First-principles data

La2PtO4 (space group I4/mmm) / PBE / density of states within about 0.2 eV of the Fermi level: 0.324 states/eV per atom
CaCu5-type LaNi5, biaxially strained by +1.6% in the (0001) plane / PW91 / density of states within about 0.2 eV of the Fermi level: 0.995 states/eV per atom / spin polarisation near the Fermi level: -31.88 % / largest spin moment on one atom: 0.328 μB
SnGe7 (space group R3), biaxially strained by +1.2% in the (0001) plane / PBE / density of states within about 0.2 eV of the Fermi level: 0.264 states/eV per atom / energy relative to the unstrained cell: 1.732 meV/atom / mean in-plane stress, positive in tension: 1.040 GPa
CuSnO2 (space group Imma) / PBE (remark: not the ground state) / density of states within about 0.2 eV of the Fermi level: 0.363 states/eV per atom / spin polarisation near the Fermi level: 13.52 % / largest spin moment on one atom: 0.427 μB
ZrHf2C3 (space group P-3m1) / PBEsol / density of states within about 0.2 eV of the Fermi level: 0.144 states/eV per atom / Drude plasma energy (mean over directions): 3.388 eV / Drude plasma energy (in the basal plane): 3.377 eV / Drude plasma energy (along c): 3.410 eV / resistivity times mean free path, ρλ (mean over directions): 28.90 10⁻¹⁶ Ω m² / resistivity times mean free path, ρλ (in the basal plane): 29.15 10⁻¹⁶ Ω m²
NbWTe4 (space group P-6m2), biaxially strained by +1% in the (0001) plane / rev-vdW-DF2 / density of states within about 0.2 eV of the Fermi level: 0.563 states/eV per atom / energy relative to the unstrained cell: 1.880 meV/atom / mean in-plane stress, positive in tension: 1.309 GPa
L10 NiFe (space group P4/mmm), biaxially strained by +3% in the (100) plane / BLYP / density of states within about 0.2 eV of the Fermi level: 0.709 states/eV per atom / mean Fermi velocity: 4.500 10⁵ m/s / spin polarisation near the Fermi level: -55.79 % / largest spin moment on one atom: 2.780 μB / energy relative to the unstrained cell: 20.25 meV/atom / mean in-plane stress, positive in tension: 9.397 GPa [experiment: unstrained Fe0.5Ni0.5 (alloy, Fm-3m): ordered moment 2.54 μB (single crystal, for Fe, 300 K, disordered, neutron scattering)]
GePb2C2Sn (space group P3m1) / rev-vdW-DF2 / density of states within about 0.2 eV of the Fermi level: 0.225 states/eV per atom
Nb2CN (space group R-3m), biaxially strained by -0.75% in the (10-10) plane / PBE / density of states within about 0.2 eV of the Fermi level: 0.315 states/eV per atom / mean Fermi velocity: 7.276 10⁵ m/s
Zr2NbRu3Si3 (space group Amm2) / PBEsol / density of states within about 0.2 eV of the Fermi level: 0.606 states/eV per atom
Sr2TaPbO6 (space group P4/mmm), under 5 GPa / PBEsol / density of states within about 0.2 eV of the Fermi level: 0.056 states/eV per atom
CaBGeN (space group P4/nmm) / PBEsol / density of states within about 0.2 eV of the Fermi level: 0.177 states/eV per atom
MnGaAlS4, two-dimensional structure / PBE (remark: not the ground state) / density of states within about 0.2 eV of the Fermi level: 0.249 states/eV per atom / spin polarisation near the Fermi level: 22.08 % / largest spin moment on one atom: 3.885 μB
Ti2TaPd3Ge3 (space group Amm2), biaxially strained by +3% in the (100) plane / LDA / density of states within about 0.2 eV of the Fermi level: 0.565 states/eV per atom
TiGeCSi (space group P3m1) / rev-vdW-DF2 / density of states within about 0.2 eV of the Fermi level: 0.135 states/eV per atom
Zn2CdPb (space group F-43m) / revPBE (remark: doubtful) / density of states within about 0.2 eV of the Fermi level: 0.396 states/eV per atom
CsCl-type IrAl, uniaxial strain ε = -2% along [111] / LDA (remark: doubtful) / density of states within about 0.2 eV of the Fermi level: 0.245 states/eV per atom
ScNbSi2 (space group Pmc21), -0.5% biaxial strain in the (001) plane / PW91 / density of states within about 0.2 eV of the Fermi level: 0.266 states/eV per atom
WP (space group P63/mmc), at 2.5 GPa, started as NiAs type / RPBE / density of states within about 0.2 eV of the Fermi level: 0.373 states/eV per atom / mean Fermi velocity: 6.904 10⁵ m/s
CuAl4 (space group I4/mmm) / PBE / density of states within about 0.2 eV of the Fermi level: 0.338 states/eV per atom
NbAlB4 (space group Pmmm), +2.4% biaxial strain in the (100) plane, other dimensions held / r2SCAN+rVV10 / density of states within about 0.2 eV of the Fermi level: 0.213 states/eV per atom
TlInAsBr (space group Fmmm) / SCAN / density of states within about 0.2 eV of the Fermi level: 0.107 states/eV per atom
HfNbP2 (space group P-6m2), uniaxial strain ε = -0.75% along [1-100] / PBEsol / density of states within about 0.2 eV of the Fermi level: 0.431 states/eV per atom / energy relative to the unstrained cell: 0.542 meV/atom / uniaxial stress, positive in tension: -1.361 GPa
Ni2PdIn3 (space group Cmmm), under 3 GPa / r2SCAN / density of states within about 0.2 eV of the Fermi level: 0.456 states/eV per atom
ScHgC2 (space group P4/nmm) / PW91 / density of states within about 0.2 eV of the Fermi level: 0.414 states/eV per atom
CoNi2Pd2 (space group R3m), with the lattice vectors of CoNi2Cu2 / vdW-DF / density of states within about 0.2 eV of the Fermi level: 1.086 states/eV per atom / spin polarisation near the Fermi level: -63.71 % / largest spin moment on one atom: 1.658 μB
MgNiZn (space group Imma), under 12 GPa / LDA / density of states within about 0.2 eV of the Fermi level: 0.399 states/eV per atom
CoAgAl2 (space group P4/mmm), biaxially strained by -1.2% in the (001) plane / PBE / density of states within about 0.2 eV of the Fermi level: 0.325 states/eV per atom / mean Fermi velocity: 6.807 10⁵ m/s / spin polarisation near the Fermi level: 20.41 % / largest spin moment on one atom: 0.514 μB
WReS4, two-dimensional structure / PBE / density of states within about 0.2 eV of the Fermi level: 0.536 states/eV per atom
Cu2MnGaTe4 (space group I-4), biaxially strained by -0.8% in the (001) plane / PBEsol / density of states within about 0.2 eV of the Fermi level: 0.293 states/eV per atom / spin polarisation near the Fermi level: 98.92 % / largest spin moment on one atom: 3.763 μB / energy relative to the unstrained cell: 0.429 meV/atom / mean in-plane stress, positive in tension: -0.372 GPa
Ga-III (space group I4/mmm) / PBE / density of states within about 0.2 eV of the Fermi level: 0.403 states/eV per atom / mean Fermi velocity: 15.60 10⁵ m/s / elastic constant C11: 56.55 GPa / elastic constant C12: 43.01 GPa / elastic constant C13: 49.54 GPa / elastic constant C33: 48.79 GPa
Ca2O (space group R-3m) / LDA / density of states within about 0.2 eV of the Fermi level: 0.642 states/eV per atom / mean Fermi velocity: 2.402 10⁵ m/s